Relaxed structures from a DFT study of As on Ga's site near the interface of Al2O3 on In0.5Ga0.5As(110)

They can include metastable forms and reference structures, such as a clean host or a free molecule. Learned potentials proposed many of the starting structures, and made any amorphous part.

A periodic cell (Al60As55Ga29H4In24O90, charge +2), relaxed in r2SCAN:
262
Lattice="11.849 0 0 0 12.4576 0 0.4713 -0.3127 30.4117" pbc="T T T"
As 7.354 8.283 0.149
As 1.642 4.127 0.15
As 1.614 8.199 0.187
As 1.679 12.413 0.299
As 7.836 4.129 0.406
Ga 3.088 6.174 0.468
Ga 9.108 1.878 0.596
Ga 8.847 6.446 0.594
Ga 8.949 10.041 0.694
Ga 2.803 2.092 0.815
Ga 2.776 10.266 0.761
As 7.752 12.278 0.793
H 8.557 12.301 2.077
In 0.276 4.07 2.388
In 6.124 4.178 2.427
In 6.053 8.176 2.41
As 10.462 6.196 2.53
In 0.325 8.262 2.462
In 0.232 12.342 2.484
As 10.514 2.002 2.598
As 4.494 2.11 2.605
As 4.431 6.15 2.569
As 4.44 10.244 2.585
As 10.467 10.246 2.612
In 5.871 12.388 2.668
Ga 9.095 1.967 4.636
As 1.739 4.103 4.584
As 7.66 4.082 4.613
As 9.059 6.171 4.618
As 1.789 8.213 4.623
As 7.641 8.232 4.586
As 1.768 12.388 4.622
Ga 3.111 2.036 4.678
Ga 3.157 6.142 4.661
Ga 3.116 10.305 4.673
Ga 9.088 10.339 4.65
As 7.614 12.387 4.66
In 0.174 -0.057 6.703
As 4.476 2.014 6.736
As 10.384 1.992 6.728
In 0.158 4.035 6.661
As 4.457 6.146 6.739
As 10.402 6.165 6.716
In 0.161 8.289 6.659
As 4.503 10.309 6.699
As 10.393 10.338 6.719
In 6.081 -0.057 6.793
In 6.065 4.1 6.783
In 6.058 8.199 6.759
As 1.744 -0.065 8.784
Ga 3.085 2.029 8.822
Ga 9.041 1.997 8.839
As 1.694 4.095 8.786
As 7.665 4.064 8.833
Ga 3.069 6.16 8.795
As 1.706 8.233 8.768
As 7.672 8.251 8.798
Ga 3.1 10.306 8.757
Ga 9.035 10.335 8.802
As 7.664 -0.059 8.854
Ga 8.966 6.159 8.854
As 4.458 6.151 10.818
As 4.479 10.309 10.785
As 10.375 10.328 10.848
In 11.996 -0.06 10.884
In 6.032 -0.044 10.929
As 4.43 2.018 10.899
As 10.378 2.007 10.908
In 6.046 4.075 10.928
In 11.984 4.068 10.915
As 10.396 6.157 10.871
In 6.047 8.223 10.881
In 11.978 8.254 10.881
As 1.766 -0.096 12.936
Ga 3.112 6.159 12.886
As 1.762 8.244 12.913
Ga 3.157 10.31 12.864
Ga 8.912 10.349 12.858
As 7.585 -0.023 13.018
Ga 3.112 1.998 13.029
Ga 8.98 2.015 12.994
As 1.765 4.082 12.962
As 7.611 4.096 13.02
Ga 8.99 6.158 12.961
As 7.622 8.221 12.955
In 11.85 -0.122 14.877
In 11.93 8.314 14.942
As 10.261 10.286 14.855
As 4.573 10.379 14.864
As 10.449 2.034 14.989
As 4.384 6.156 14.983
As 10.426 6.16 14.986
In 12.033 4.088 15.055
In 6.003 8.207 15.051
As 4.454 1.998 15.151
In 6.01 4.081 15.152
In 6.218 -0.014 15.317
Ga 2.609 6.458 16.69
Ga 3.013 10.309 16.728
As 1.618 -0.086 16.911
Ga 8.907 10.262 16.923
Ga 2.796 2.04 17.017
As 7.928 3.822 16.991
Ga 9.009 6.02 17.011
As 1.372 8.487 17.138
As 7.57 8.063 17.166
Ga 9.61 1.736 17.338
As 1.501 4.266 17.319
As 7.797 -0.028 17.434
H 3.981 10.42 17.97
H 7.149 3.996 18.279
O 3.58 6.644 18.326
O 10.321 9.99 18.276
O 10.821 2.825 18.448
O 9.969 5.546 18.845
O 3.395 1.451 18.886
O 10.464 0.495 19.004
O 4.976 4.066 19.13
Al 11.339 4.444 19.091
Al 10.97 11.347 19.194
Al 2.099 0.14 19.28
Al 3.788 5.285 19.4
Al 3.854 7.847 19.581
Al 7.029 8.442 19.613
O 5.156 9.026 19.575
Al 9.73 9.101 19.714
O 8.04 9.871 19.679
O 0.781 11.185 19.717
O 8.751 7.659 19.86
Al 11.167 1.827 19.957
Al 4.019 2.682 19.982
O 6.257 11.561 20.066
O 2.77 4.083 20.228
Al 8.99 6.027 20.243
O 3.19 11.279 20.241
O 1.101 1.361 20.262
O 2.283 8.368 20.343
Al 4.846 10.611 20.329
O 5.927 2.295 20.406
Al 6.238 4.011 20.388
O 0.698 5.7 20.405
O 7.34 5.385 20.53
O 4.513 6.498 20.526
Al 1.871 10.111 20.529
O 10.937 3.605 20.735
O 11.268 8.541 20.663
Al 6.307 0.672 20.754
O 10.061 10.753 20.754
Al 8.087 11.195 20.762
Al 0.773 7.395 20.889
O 8.039 0.523 21.098
O 6.691 7.944 21.387
Al 1.653 4.614 21.49
Al 5.934 6.317 21.604
O 10.662 1.183 21.676
O 3.545 2.14 21.668
Al 1.855 1.783 21.789
O 5.441 4.492 21.916
O 9.815 5.934 21.864
Al 11.159 9.955 21.971
O 5.245 0.411 22.085
O 1.168 9.971 22.146
O 4.967 10.183 22.104
Al 9.003 1.403 22.224
Al 10.2 4.202 22.234
O 7.746 10.482 22.396
O 1.136 3.196 22.521
Al 6.444 9.249 22.543
O 8.738 3.139 22.602
O 2.613 5.44 22.716
O 0.557 7.084 22.705
Al 11.465 0.418 23.049
O 1.412 0.497 22.956
Al 4.816 1.977 22.987
Al 10.613 7.157 22.992
O 5.19 6.593 23.172
O 10.403 8.884 23.18
Al 4.753 11.603 23.238
Al 4.314 5.028 23.332
O 11.019 11.243 23.302
O 8.919 0.436 23.71
O 11.123 4.388 23.713
Al 1.946 9.664 23.703
O 2.878 8.185 23.827
O 6.445 1.974 23.891
Al 1.95 6.623 23.906
Al 7.941 11.38 23.949
O 4.265 3.416 24.045
Al 7.594 3.308 24.101
O 3.19 10.898 24.125
O 4.088 0.743 24.167
O 6.123 8.74 24.181
O 6.242 11.684 24.21
Al 0.457 2.995 24.289
O 11.172 1.557 24.359
Al 4.516 7.652 24.399
Al 2.344 0.564 24.479
O 10.112 6.714 24.618
Al 10.701 10.039 24.601
O 6.921 4.758 24.655
O 3.591 6.031 24.913
O 0.683 9.683 24.912
O 2.049 2.234 24.972
O 8.848 10.271 24.968
Al 9.504 1.279 25.217
Al 6.01 0.693 25.256
O 8.817 2.919 25.345
Al 11.218 5.339 25.251
O 0.896 6.395 25.386
Al 3.69 2.784 25.575
O 12.067 3.84 25.852
Al 6.543 8.517 25.895
O 2.052 -0.204 26.034
O 7.708 0.475 25.966
Al 3.309 11.007 25.956
O 7.512 7.018 26.074
Al 9.261 7.035 26.149
O 4.811 8.18 26.129
O 5.017 1.804 26.349
Al 6.84 5.317 26.284
O 4.9 11.439 26.339
O 10.762 10.317 26.389
Al 3.781 5.611 26.639
O 2.992 3.987 26.737
O 10.192 5.657 26.763
O 2.507 9.701 26.828
Al 0.649 9.94 26.763
Al 8.964 10.096 26.791
O 10.082 1.409 26.874
O 7.119 9.814 26.945
Al 8.972 3.043 27.145
O 5.369 5.432 27.096
Al 1.181 6.81 27.128
Al 1.318 3.668 27.22
O 9.439 8.365 27.295
O 2.895 6.957 27.445
O 7.722 4.306 27.481
Al 3.73 8.561 27.515
O 12.148 8.266 27.587
Al 7.897 0.334 27.725
Al 5.732 10.72 27.714
Al 1.756 0.333 27.779
O 0.941 1.984 27.811
O 0.743 5.262 27.948
O 0.503 11.469 27.96
O 9.06 11.466 27.988
Al 4.951 1.207 28.088
Al 11.085 1.86 28.223
O 6.266 -0.131 28.316
O 3.369 0.588 28.273
O 8.028 1.985 28.275
O 10.388 3.502 28.318
Al 10.857 5.199 28.336
O 4.712 9.566 28.526
Al 10.664 8.244 28.61
Al 6.93 3.317 28.83
Al 10.721 11.478 28.753
O 5.416 2.561 29.057
O 10.507 6.588 29.368
O 10.704 0.712 29.497
O 10.587 9.809 29.485
H 4.647 5.874 29.754

A periodic cell (Al60As55Ga29H4In24O90, charge +1, net moment 1 μB), relaxed in r2SCAN:
262
Lattice="11.849 0 0 0 12.4576 0 0.4713 -0.3127 30.4117" pbc="T T T"
As 1.704 8.234 0.128
As 7.341 8.304 0.142
As 1.601 4.123 0.168
As 1.62 12.416 0.317
As 7.794 4.158 0.461
Ga 3.103 6.143 0.492
Ga 8.83 6.471 0.629
Ga 9.08 1.94 0.658
Ga 8.922 10.071 0.721
Ga 2.76 10.299 0.823
As 7.72 12.313 0.8
Ga 2.721 2.082 0.879
H 8.513 12.323 2.091
In 0.318 8.215 2.342
In 0.214 4.04 2.41
In 6.011 8.149 2.398
As 10.455 6.184 2.477
In 0.142 12.336 2.495
As 4.434 2.108 2.619
In 6.187 4.104 2.644
As 4.439 6.079 2.587
As 4.407 10.226 2.638
As 10.427 10.214 2.642
As 10.439 1.994 2.681
In 5.814 12.388 2.681
As 1.701 4.072 4.595
As 9.83 7.311 4.621
As 1.711 8.171 4.603
As 7.571 8.3 4.571
As 1.7 12.338 4.63
As 7.548 -0.041 4.673
Ga 3.047 1.982 4.688
Ga 8.871 2.056 4.676
As 7.806 4.227 4.667
Ga 3.121 6.13 4.657
Ga 3.045 10.25 4.708
Ga 8.935 10.384 4.654
In 6.091 3.954 6.592
In 11.921 3.978 6.635
As 10.308 1.928 6.731
As 4.447 6.021 6.729
In 6.018 8.105 6.728
In 0.139 8.197 6.721
As 4.449 10.22 6.743
As 10.337 10.263 6.708
In 11.937 12.339 6.698
As 4.398 1.95 6.764
As 10.351 6.102 6.754
In 5.996 12.335 6.778
Ga 3.005 1.942 8.807
Ga 8.987 1.935 8.836
As 1.626 4.01 8.775
As 7.582 3.971 8.792
Ga 3.047 6.053 8.761
Ga 8.913 6.057 8.812
As 1.72 8.157 8.794
As 7.622 8.163 8.794
Ga 3.067 10.236 8.8
Ga 8.982 10.254 8.767
As 1.678 12.302 8.79
As 7.614 12.32 8.842
As 4.424 6.028 10.813
In 11.922 8.127 10.832
As 10.321 10.213 10.838
As 4.371 1.907 10.891
In 6.004 3.946 10.878
In 11.919 3.964 10.892
As 10.32 6.042 10.872
In 6.002 8.112 10.854
As 4.439 10.206 10.859
In 5.986 12.314 10.895
In 11.942 12.281 10.877
As 10.318 1.888 10.953
Ga 8.863 10.221 12.83
Ga 3.089 6.019 12.864
Ga 8.916 6.005 12.926
As 1.717 8.091 12.875
Ga 3.098 10.164 12.919
As 1.738 12.238 12.941
Ga 3.062 1.89 12.993
Ga 8.921 1.878 13.025
As 7.544 3.947 13.018
As 1.702 3.96 12.961
As 7.574 8.096 12.954
As 7.51 12.292 13.031
In 11.818 8.077 14.806
As 10.272 10.154 14.797
In 11.889 12.189 14.91
As 4.365 6.026 14.979
As 10.315 5.956 14.963
As 4.418 10.131 15.034
As 4.398 1.9 15.146
As 10.435 1.86 15.054
In 12.01 3.961 15.076
In 6.012 8.056 15.065
In 6.002 3.949 15.164
In 6 12.254 15.23
Ga 2.578 6.326 16.655
Ga 2.706 9.918 16.791
Ga 8.985 10.051 16.868
Ga 2.799 1.962 17.031
As 1.649 12.215 16.991
As 7.932 3.7 17.067
Ga 9.026 5.913 17.067
As 1.049 8.15 17.095
As 7.91 12.274 17.096
As 7.584 7.949 17.205
As 1.505 4.167 17.326
Ga 9.713 1.783 17.433
O 3.572 6.692 18.245
H 3.478 9.508 18.207
O 10.38 10.034 18.261
H 7.198 3.808 18.389
O 10.886 2.894 18.506
O 3.422 1.498 18.906
O 9.986 5.572 18.873
O 10.464 0.568 18.982
O 4.997 4.153 19.113
Al 11.396 4.522 19.164
Al 11.03 11.414 19.155
Al 2.144 0.182 19.326
Al 3.839 5.411 19.399
Al 3.882 8.039 19.368
Al 7.087 8.522 19.63
O 5.288 9.147 19.556
O 8.095 9.964 19.645
Al 9.792 9.176 19.721
O 0.808 11.246 19.785
O 8.815 7.743 19.882
Al 11.204 1.892 20.001
Al 4.036 2.777 19.974
O 6.315 11.699 19.984
O 2.81 4.191 20.219
O 3.26 11.31 20.191
O 1.134 1.417 20.281
Al 9.014 6.103 20.263
O 2.303 8.412 20.293
Al 4.942 10.701 20.342
O 5.958 2.382 20.412
Al 6.261 4.104 20.371
O 0.696 5.739 20.387
O 4.571 6.687 20.414
O 7.363 5.473 20.509
Al 1.933 10.146 20.53
O 11.327 8.619 20.649
O 10.11 10.828 20.734
Al 6.345 0.763 20.777
O 10.961 3.658 20.781
Al 8.163 11.268 20.762
Al 0.815 7.45 20.862
O 8.085 0.604 21.088
O 6.758 8.026 21.397
Al 1.687 4.681 21.494
Al 5.92 6.436 21.559
O 10.69 1.227 21.677
O 3.574 2.217 21.658
Al 1.888 1.851 21.81
O 5.425 4.617 21.862
O 9.842 5.999 21.877
Al 11.228 10.025 21.956
O 5.254 0.46 22.064
O 5.029 10.259 22.095
Al 9.036 1.475 22.239
O 1.238 10.023 22.151
Al 10.217 4.272 22.268
O 7.792 10.564 22.381
O 1.169 3.268 22.525
O 8.759 3.204 22.617
Al 6.499 9.32 22.556
O 2.648 5.514 22.704
O 0.593 7.129 22.681
O 1.444 0.56 22.963
Al 4.837 2.028 22.994
Al 10.657 7.219 22.999
Al 11.496 0.48 23.062
O 5.199 6.686 23.14
O 10.451 8.948 23.151
Al 4.776 11.661 23.244
Al 4.352 5.105 23.328
O 11.066 11.301 23.287
O 8.964 0.498 23.711
O 11.154 4.454 23.733
Al 1.991 9.723 23.721
O 2.91 8.241 23.829
O 6.467 2.015 23.879
Al 1.984 6.684 23.908
O 4.297 3.482 24.028
Al 7.979 11.451 23.956
O 4.104 0.789 24.147
Al 7.603 3.355 24.121
O 3.242 10.942 24.139
O 6.164 8.804 24.183
O 6.278 11.744 24.183
Al 0.489 3.063 24.311
O 11.201 1.627 24.361
Al 4.549 7.719 24.4
Al 2.366 0.633 24.496
O 10.156 6.789 24.625
Al 10.736 10.091 24.585
O 6.919 4.809 24.653
O 3.632 6.084 24.902
O 0.715 9.735 24.905
O 8.881 10.322 24.945
O 2.087 2.307 24.958
Al 9.526 1.339 25.236
Al 6.013 0.707 25.288
Al 11.259 5.405 25.273
O 8.834 2.978 25.353
O 0.933 6.462 25.387
Al 3.719 2.869 25.576
O 12.112 3.905 25.869
Al 6.575 8.574 25.902
O 2.076 -0.14 26.04
O 7.742 0.515 25.956
Al 3.351 11.089 25.978
O 7.546 7.075 26.064
O 4.839 8.248 26.121
Al 9.296 7.099 26.159
O 5.028 1.866 26.333
Al 6.869 5.377 26.288
O 4.959 11.549 26.303
O 10.79 10.38 26.357
Al 3.803 5.677 26.64
O 3.012 4.056 26.741
O 10.22 5.713 26.764
O 2.539 9.775 26.824
Al 0.668 10.007 26.765
Al 9.006 10.164 26.78
O 10.109 1.476 26.883
O 7.158 9.89 26.919
O 5.394 5.513 27.082
Al 1.204 6.883 27.142
Al 9.003 3.118 27.159
Al 1.343 3.73 27.268
O 9.467 8.436 27.288
O 2.921 7.029 27.423
O 7.753 4.379 27.486
Al 3.756 8.631 27.518
O 12.164 8.338 27.582
Al 7.944 0.403 27.728
Al 5.781 10.804 27.692
Al 1.775 0.375 27.82
O 0.962 2.029 27.817
O 0.765 5.338 27.955
O 0.509 11.516 27.956
O 9.1 11.527 27.979
Al 4.972 1.278 28.088
O 6.302 -0.052 28.298
O 3.409 0.605 28.257
Al 11.104 1.914 28.253
O 8.052 2.056 28.263
O 10.423 3.566 28.316
Al 10.877 5.268 28.356
O 4.76 9.652 28.476
Al 10.68 8.307 28.625
Al 10.742 11.535 28.801
Al 6.961 3.385 28.855
O 5.433 2.648 29.012
O 10.515 6.66 29.356
O 10.713 0.764 29.512
O 10.593 9.863 29.498
H 4.635 5.804 29.748

A periodic cell (Al60As55Ga29H4In24O90, charge +1, net moment 1 μB), relaxed in r2SCAN:
262
Lattice="11.849 0 0 0 12.4576 0 0.4713 -0.3127 30.4117" pbc="T T T"
As 1.691 4.107 0.078
As 1.686 8.237 0.126
As 7.391 8.235 0.159
As 1.659 12.415 0.318
As 7.848 4.184 0.429
Ga 3.116 6.176 0.449
Ga 9.057 1.932 0.655
Ga 9.012 6.501 0.713
Ga 8.923 10.045 0.717
Ga 2.762 10.279 0.833
As 7.723 12.295 0.787
Ga 2.761 2.086 0.863
H 8.535 12.305 2.066
In 0.16 4.231 2.227
In 0.238 8.104 2.317
In 6.105 4.172 2.428
In 6.043 8.148 2.4
In 0.149 12.339 2.47
As 10.513 2.041 2.613
As 4.458 2.102 2.637
As 4.397 6.133 2.587
As 4.422 10.22 2.647
As 10.467 10.199 2.613
As 10.363 6.199 2.678
In 5.838 12.376 2.669
As 1.644 4.069 4.492
As 1.707 8.169 4.54
Ga 9.053 1.924 4.636
As 7.593 3.956 4.631
As 7.573 8.235 4.599
Ga 9.035 10.271 4.627
As 1.699 12.346 4.611
Ga 3.017 2.012 4.675
Ga 3.075 6.098 4.668
Ga 3.032 10.252 4.697
As 7.588 12.338 4.659
As 8.159 6.1 5.768
In 11.943 3.971 6.595
In 11.934 8.208 6.582
In 5.968 3.964 6.746
As 4.408 6.081 6.738
In 5.953 8.214 6.718
As 10.329 10.264 6.72
In 0.105 12.323 6.689
As 4.352 1.918 6.77
As 10.331 1.919 6.757
As 10.367 6.086 6.845
As 4.375 10.287 6.771
In 6.01 12.34 6.76
As 1.629 8.139 8.727
Ga 2.981 1.927 8.83
Ga 8.963 1.921 8.849
As 1.611 4.002 8.767
As 7.605 3.989 8.829
Ga 3.003 6.064 8.761
As 7.601 8.146 8.793
Ga 2.996 10.224 8.815
Ga 8.952 10.225 8.784
As 1.637 12.3 8.818
As 7.599 12.307 8.843
Ga 8.987 6.072 8.922
As 4.401 6.031 10.806
In 11.916 8.136 10.83
As 10.299 10.209 10.848
As 4.36 1.904 10.901
In 5.988 3.95 10.894
In 11.915 3.958 10.898
In 5.99 8.11 10.86
As 4.406 10.191 10.854
In 5.959 12.3 10.891
In 11.907 12.282 10.901
As 10.297 1.894 10.963
As 10.331 6.045 10.982
Ga 8.845 10.216 12.841
Ga 3.081 6.016 12.867
As 1.711 8.091 12.872
Ga 3.089 10.161 12.929
As 1.726 12.234 12.948
Ga 3.053 1.885 13.006
Ga 8.898 1.877 13.035
As 7.523 3.947 13.039
As 1.696 3.953 12.967
Ga 8.897 6.005 12.991
As 7.554 8.093 12.968
As 7.489 12.286 13.028
In 11.812 8.076 14.805
As 10.262 10.15 14.801
In 11.878 12.186 14.918
As 4.354 6.023 14.985
As 10.311 5.955 15.002
As 4.409 10.133 15.041
As 10.422 1.855 15.058
In 12.001 3.955 15.082
In 5.997 8.055 15.081
As 4.389 1.894 15.155
In 5.987 3.945 15.187
In 5.994 12.251 15.238
Ga 2.57 6.326 16.662
Ga 2.698 9.922 16.796
Ga 8.98 10.047 16.876
Ga 2.791 1.961 17.038
As 1.637 12.216 16.998
As 7.927 3.697 17.081
Ga 9.023 5.91 17.095
As 1.043 8.152 17.094
As 7.907 12.271 17.098
As 7.579 7.946 17.213
As 1.499 4.165 17.329
Ga 9.712 1.783 17.443
O 3.568 6.692 18.248
H 3.474 9.511 18.208
O 10.381 10.036 18.261
H 7.198 3.788 18.406
O 10.882 2.898 18.512
O 3.423 1.499 18.906
O 9.984 5.572 18.884
O 10.465 0.571 18.983
O 4.999 4.155 19.113
Al 11.398 4.525 19.173
Al 11.034 11.416 19.154
Al 2.146 0.183 19.332
Al 3.841 5.413 19.404
Al 3.884 8.04 19.37
Al 7.089 8.524 19.633
O 5.289 9.151 19.554
O 8.098 9.966 19.645
Al 9.796 9.178 19.724
O 0.81 11.248 19.79
O 8.819 7.746 19.887
Al 11.207 1.894 20.005
Al 4.039 2.778 19.975
O 6.319 11.702 19.981
O 2.811 4.192 20.219
O 3.263 11.313 20.191
O 1.137 1.42 20.283
Al 9.016 6.107 20.276
O 2.307 8.414 20.293
Al 4.946 10.704 20.342
O 5.96 2.384 20.41
Al 6.264 4.106 20.372
O 0.699 5.741 20.387
O 4.575 6.69 20.414
O 7.365 5.476 20.514
Al 1.938 10.148 20.532
O 11.333 8.623 20.647
O 10.114 10.83 20.733
Al 6.35 0.765 20.776
O 10.97 3.66 20.787
Al 8.168 11.271 20.762
Al 0.82 7.453 20.864
O 8.09 0.607 21.087
O 6.76 8.029 21.397
Al 1.69 4.683 21.497
Al 5.923 6.438 21.56
O 10.694 1.228 21.677
O 3.578 2.218 21.658
Al 1.893 1.854 21.813
O 5.425 4.619 21.86
O 9.85 6 21.884
Al 11.235 10.028 21.956
O 5.257 0.461 22.062
O 5.035 10.261 22.093
Al 9.041 1.477 22.239
O 1.246 10.024 22.151
Al 10.226 4.272 22.276
O 7.798 10.566 22.38
O 1.175 3.271 22.529
O 8.766 3.206 22.616
Al 6.504 9.323 22.557
O 2.655 5.518 22.703
O 0.601 7.131 22.681
O 1.45 0.559 22.962
Al 4.842 2.03 22.995
Al 10.666 7.221 23.004
Al 11.502 0.483 23.063
O 5.206 6.687 23.141
O 10.459 8.951 23.151
Al 4.783 11.663 23.243
Al 4.357 5.107 23.33
O 11.072 11.303 23.283
O 8.973 0.5 23.71
O 11.163 4.452 23.741
Al 2 9.725 23.721
O 2.919 8.243 23.828
O 6.474 2.016 23.874
Al 1.992 6.686 23.909
O 4.303 3.483 24.028
Al 7.987 11.453 23.956
O 4.114 0.79 24.148
Al 7.608 3.356 24.121
O 3.251 10.945 24.137
O 6.171 8.806 24.183
O 6.286 11.745 24.179
Al 0.5 3.064 24.322
O 11.209 1.628 24.363
Al 4.556 7.721 24.401
Al 2.374 0.631 24.494
O 6.925 4.811 24.649
O 10.168 6.791 24.627
Al 10.745 10.096 24.584
O 3.639 6.086 24.901
O 0.722 9.74 24.903
O 8.891 10.323 24.941
O 2.097 2.304 24.956
Al 9.533 1.341 25.235
Al 6.018 0.705 25.288
O 8.842 2.979 25.349
Al 11.271 5.404 25.279
O 0.941 6.466 25.387
Al 3.725 2.87 25.576
O 12.13 3.907 25.88
Al 6.583 8.575 25.903
O 2.082 -0.142 26.039
O 7.749 0.516 25.952
Al 3.363 11.092 25.978
O 7.553 7.076 26.062
O 4.847 8.251 26.121
Al 9.304 7.099 26.157
O 5.039 1.871 26.332
Al 6.876 5.379 26.284
O 4.972 11.556 26.299
O 10.801 10.396 26.354
Al 3.81 5.678 26.638
O 3.021 4.057 26.739
O 10.218 5.704 26.759
O 2.551 9.779 26.821
Al 0.68 10.018 26.761
Al 9.015 10.169 26.775
O 10.117 1.482 26.881
O 7.167 9.893 26.916
O 5.401 5.513 27.079
Al 1.213 6.892 27.143
Al 9.015 3.124 27.155
Al 1.357 3.735 27.294
O 9.48 8.444 27.275
O 2.931 7.031 27.422
O 7.76 4.38 27.48
Al 3.765 8.633 27.521
O 12.178 8.354 27.569
Al 7.953 0.406 27.724
Al 5.792 10.808 27.69
Al 1.783 0.378 27.818
O 0.966 2.024 27.816
O 0.77 5.349 27.954
O 0.52 11.52 27.961
O 9.106 11.531 27.974
Al 4.983 1.284 28.086
O 3.419 0.61 28.249
O 6.312 -0.048 28.296
Al 11.109 1.915 28.254
O 8.064 2.059 28.258
O 10.433 3.57 28.321
Al 10.883 5.277 28.352
O 4.771 9.657 28.473
Al 10.697 8.32 28.611
Al 10.747 11.538 28.798
Al 6.976 3.388 28.852
O 5.45 2.648 29.019
O 10.548 6.682 29.33
O 10.712 0.764 29.513
O 10.598 9.868 29.495
H 4.709 5.868 29.763
